Simulation summary

DFT-PBEsol run on anatase-type tin(IV) oxide, -1% strain applied along the [110] axis finished: lowest zone-centre optic mode frequency (negative when imaginary) = 144.7 1/cm, average ε_∞ = 4.175, static refractive index n(0) averaged over directions = 2.043 [observed: unstrained SnO2 (P42/mnm): refractive index = 2 (mean index); unstrained SnO2 (rutile, P42/mnm): electronic permittivity = 4]
GFN1-xTB (tight binding) run on SnSi7C4Ge4 (P3m1) finished: lowest zone-centre optic mode frequency (negative when imaginary) = 17.31 1/cm
DFT-PBEsol run on Ba2PCl (R-3m), +1.6% axial strain along [11-20] at fixed cross-section finished: lowest zone-centre optic mode frequency (negative when imaginary) = 72.14 1/cm
MACE-MPA-0 (machine-learned potential) run on anti-Ruddlesden–Popper Ca4As2O (I4/mmm), +1% strain applied along the [001] axis finished: lowest zone-centre optic mode frequency (negative when imaginary) = 68.28 1/cm